## zinc-blende SiGe in F-43m, -0.8% (110) biaxial strain
MS2 results
atomic volume: 21.1 Å^3/atom

## orthorhombic Ge1 Si9 W5 in Fmm2, ε_[010] = -0.8%, uniaxial
PBE results
calculated E_gap: 0.00 eV